First-principles data

GaCl3 adsorbed on a full inhibitor layer of aniline (bound by aniline + OH* → C6H6N* + H2O; 4.2 per nm²) on amorphous HfO₂ with 6.7 OH/nm² (1.19 nm² periodic slab model) was studied in transition-state theory on HSE06-D3(BJ)//r²SCAN+rVV10 (remark: not checked against measurements; one patch of a glass that a learned potential made; with estimated vibrations), where its Arrhenius activation energy of molecular desorption (250 °C) equals 1.08 eV, its log10 of the rate constant of molecular desorption in s⁻¹ (150 °C) equals 5.3, its log10 of the rate constant of molecular desorption in s⁻¹ (250 °C) equals 7.8 and its log10 of the rate constant of molecular desorption in s⁻¹ (350 °C) equals 9.4. The reaction RuCpEt(CO)2 → Ru(C5H5)Et(CO)* + CO* (RuCpEt(CO)2 = dicarbonyl(cyclopentadienyl)(ethyl)ruthenium) at a full inhibitor layer of acetylacetone (enol) (bound by Hacac → C5H7O2* + ½ H2; 3.4 per nm²), less one molecule per cell, on bare TiN(100) (1.78 nm² cell, gas at 10 Pa) was studied in transition-state theory on r²SCAN+rVV10 (remark: not checked against measurements; an unconfirmed saddle; its electronic state is in doubt; with estimated vibrations), where its log10 of the prefactor of the reaction from the adsorbed state in s⁻¹ (250 °C) equals 12.0 and its log10 of the rate constant of the reaction from the adsorbed state in s⁻¹ (250 °C) equals -6.1. Within r²SCAN+rVV10, tricarbonyl(1,3-cyclohexadiene)ruthenium adsorbed on a full inhibitor layer of aniline (bound by aniline → C6H6N* + ½ H2; 1.9 per nm²), less one molecule per cell, on clean Ru(0001) surface (1.57 nm² periodic slab model) is found to have a shortest distance from the molecule's Ru to the surface's Ru of 2.64 Å. Dicarbonyl(methylcyclopentadienyl)(nitrosyl)molybdenum adsorbed on a full inhibitor layer of acetic acid (bound by AcOH + OH* → C2H3O2* + H2O; 3.4 per nm²), less one molecule per cell, on amorphous SiO₂ with 4.1 OH/nm² (surface cell area 1.45 nm², p = 10 Pa) was studied in transition-state theory on r²SCAN+rVV10 (remark: not checked against measurements; one patch of a glass that a learned potential made; the slab has a lower form; with estimated vibrations), where its log10 of the equilibrium fractional coverage by the intact molecule, ignoring reactions (250 °C) equals -7.3. Within transition-state theory on rev-vdW-DF2//r²SCAN+rVV10, the reaction Hf(NMe2)4 → C8H23HfN4* + H* (by C-H scission, on the surface's metal atoms; Hf(NMe2)4 = tetrakis(dimethylamido)hafnium) at a full inhibitor layer of butanethiol (bound by BuSH → C4H9S* + ½ H2; 5.3 per nm²), less one molecule per cell, on (2×1) oxygen-covered W(110) surface (½ ML in threefold sites) (surface cell area 1.70 nm², p = 10 Pa) (remark: not checked against measurements; the reference layer relaxed to a lower form; with estimated vibrations) is found to have a Arrhenius activation energy of the reaction from the adsorbed state (250 °C) of 2.14 eV, a log10 of the rate constant of the reaction from the adsorbed state in s⁻¹ (250 °C) of -12.5 and a log10 of the reaction probability per collision (250 °C) of -27.6. Within rev-vdW-DF2//r²SCAN+rVV10, the reaction Ru(EtCp)(dmpd) → C14H19Ru* + H* (by C-H scission; Ru(EtCp)(dmpd) = (2,4-dimethylpentadienyl)(ethylcyclopentadienyl)ruthenium) at a full inhibitor layer of aniline (bound by aniline → C6H6N* + ½ H2; 5.4 per nm²), less one molecule per cell, on bare Cu(111) (1.48 nm² cell) (remark: not checked against measurements; a structure isn't fully relaxed; a surface atom is drawn up, over an unknown barrier; from a constrained structure, not a true saddle) is found to have a transition-state energy (relative to the separated reactants) of 2.70 eV, an activation barrier (from the adsorbed state) of 3.25 eV and a shift of the transition-state energy by the inhibitor (inhibited less uninhibited surface, each at its best site) of 2.36 eV.